| Compound | Symmetry | Case | Method | Remark | Result |
|---|---|---|---|---|---|
| HfO2 | Pca21 | Al on Hf's site, charge 0, spin 1/2, about C1 symmetry, nucleus: Hf with 7 O at 2.01 to 2.44 Å, 2.44 Å from the atom with the most spin | DD-PBE0 on HSE06 geometries | a lower, rearranged state exists; the electron may be partly the host's own; the isotropic part lacks core polarization | isotropic ¹⁷⁷Hf hyperfine coupling a -9.97 MHz; axial ¹⁷⁷Hf hyperfine coupling b (A∥ = a + 2b) -0.27 MHz |
| a 4-atom Ti cluster on Si(111), with one CH3 on each top Si atom | - | unreacted with the surface | PBEsol | the same calculation in r2SCAN+rVV10 missed its lab check; a much lower form may have been missed; rests on an intact structure that is metastable against reacting with the surface; the flat form may be barely stable, or a saddle | energy of the heaped or upright form less the flat-lying form -2.89 eV |